Computed values

## zinc-blende InP, at a pressure of 3 GPa
DFT (LDA) results
hole effective mass (harmonic mean over directions): 0.136 m₀
measured: InP (sphalerite, F-43m) at ambient pressure: hole mass = 0.4 m_e

## AlGa<sub>3</sub>N<sub>4</sub> (P-43m)
MS2 results
hole effective mass (harmonic mean over directions): 0.443 m₀

## B4 ZnO, (0001)-plane biaxial strain: +0.75%
DFT-PBEsol results
hole effective mass (harmonic mean over directions): 0.406 m₀
energy relative to the unstrained structure: 0.531 meV atom⁻¹
mean in-plane normal stress in the tension-positive convention: 1.605 GPa
measured: unstrained ZnO (wurtzite, P63mc): hole mass = 0.59 m_e

## w-BN (P63mc)
revPBE+D3(BJ) results
hole effective mass (harmonic mean over directions): 0.693 m₀

## Mg<sub>3</sub>ZnO<sub>4</sub> (Pm-3m), (001)-plane biaxial strain: -2%
DFT-PBE results
remark: doubtful
hole effective mass (harmonic mean over directions): 0.896 m₀

## zinc-blende ZnSe, [001] axis strained uniaxially by -1%
DFT (LDA) results
hole effective mass (harmonic mean over directions): 0.197 m₀
measured: unstrained ZnSe (zincblende, F-43m): hole mass = 0.6 m_e (300 K)

## AlBN<sub>2</sub> (P-4m2), +2% biaxial (110) strain at constant perpendicular cell length
DFT-PBE results
hole effective mass (harmonic mean over directions): 0.691 m₀

## marcasite-type FeP2 (Pnnm)
DFT-r2SCAN results
hole effective mass (harmonic mean over directions): 1.633 m₀

## BaAlGeH (P3m1), +2% biaxial (0001) strain at constant perpendicular cell length
DFT-PBE results
remark: doubtful
hole effective mass (harmonic mean over directions): 0.544 m₀

## dolomite CaMgC<sub>2</sub>O<sub>6</sub>, (0001)-plane biaxial strain: -3%
DFT-r2SCAN results
remark: doubtful
hole effective mass (harmonic mean over directions): 3.588 m₀

## BeZn<sub>3</sub>S<sub>4</sub> (P-43m)
rSCAN results
hole effective mass (harmonic mean over directions): 0.478 m₀

## zinc-blende GaP
MS2 results
hole effective mass (harmonic mean over directions): 0.233 m₀
measured: hole mass = 0.5 m_e (mean value)